Ta2O5 (tantalum pentoxide) (space group Pmmn), (010) slab, 19.7 Å slab by PW91 => ionization energy 5.38 eV
2H-molybdenum ditelluride (space group P63/mmc), neutral native tellurium interstitial (Te_i), 24-atom supercell by r²SCAN+rVV10 => largest shift of a host atom 0.412 Å
hexagonal gallium(II) sulfide, neutral sulfur antisite on the gallium site (S_Ga), 32-atom supercell by r²SCAN+rVV10 => net spin moment of the cell 1 μB, largest spin moment on one atom 0.333 μB
SnS2 (tin disulfide) (space group Fd-3m), (001) slab, 7.8 Å slab by DFT-PBE => theoretical band gap 1.08 eV; vs experiment: bulk SnS2 (berndtite, P-3m1): band gap = 2.1 eV
ordered Cd0.4Zn0.6S0.6Te0.4 (space group R3m) by DFT-PBE => lattice constant a 4.179 Å, lattice constant c 51.88 Å
ordered W0.5Mo0.5Te2 (space group Pmn21), 2D slab, 2L by optB86b-vdW => work function 4.62 eV
(110) tetragonal NiZn surface, 9.4 Å slab by r²SCAN+rVV10 => work function 4.57 eV
Ti2HfCN2 (space group Imm2), Nb substituting for Ti (site 2 of 2), 1 in 10 by DFT (r2SCAN) => lattice constant a 3.110 Å, lattice constant b 4.369 Å, lattice constant c 9.350 Å, mean distance from the doped site to its 6 nearest neighbours 2.221 Å, change in volume per atom 0.766 %
CaMoO4 (calcium molybdate) (space group I41/a), (001) slab, 5.5 Å slab by DFT (r2SCAN) => electron affinity 3.60 eV
Ni2Cu3 (space group Immm), (001) surface, 19.0 Å film by PET-OMat-S (machine-learned potential) => surface energy 2.42 J/m2
In3Te4 (space group R-3m) by PBE+D3(BJ) => volume 30.2 Å³/atom
Ta3As2P (space group Imm2), (010) surface, 15.2 Å film by DFT-PBEsol => mean distance to the nearest neighbour 2.528 Å, distance between the film's outermost nuclei 13.93 Å, shortest distance between two atoms 2.414 Å